DFT results

According to r²SCAN+rVV10, MgBe2Te3 (Cc, No. 9) has a mass per unit volume of 4.57 g/cc, an energy relative to competing phases of 45 meV atom⁻¹ and a cohesive energy (E_coh) of 3.46 eV/atom.
According to DFT-r2SCAN, CrAlB (Cmcm) has a mass per unit volume of 4.91 g/cc, an energy relative to competing phases of 1 meV atom⁻¹, a cohesive energy (E_coh) of 4.75 eV/atom and a density of states at the Fermi energy of 0.27 per eV per atom.
At the r²SCAN+rVV10 level, Sb(SH)S (Pnma, No. 62) shows a mass per unit volume of 3.84 g/cc, an energy relative to competing phases of -13 meV atom⁻¹ and a cohesive energy (E_coh) of 3.10 eV/atom.
At the DFT-r2SCAN level, BaCuN (C2/c) shows a mass per unit volume of 5.76 g/cc, an energy relative to competing phases of -37 meV atom⁻¹, a cohesive energy (E_coh) of 4.06 eV/atom and a density of states at the Fermi energy of 0.02 per eV per atom.
According to r²SCAN+D4, P4S9 (P2_1/m, No. 11) (no spin) has a mass per unit volume of 1.92 g/cc. In the lab, P4S9 (phase not stated) shows a density of 2.08 g/cm³.
At the rev-vdW-DF2 level, α-SnS (Pnma) shows a mass per unit volume of 5.09 g/cc and an energy relative to competing phases of -123 meV atom⁻¹. As measured, it has a density of 5.22 g/cm³ (herzenbergite).
At the DFT-r2SCAN level, Y2CuGe4 (P-1, No. 2) shows a mass per unit volume of 6.41 g/cc, an energy relative to competing phases of 17 meV atom⁻¹ and a density of states at the Fermi energy of 0.24 per eV per atom.
According to r²SCAN+U, Mg8Mn3O11 (R-3m) has a mass per unit volume of 4.14 g/cc and an energy relative to competing phases of 14 meV atom⁻¹.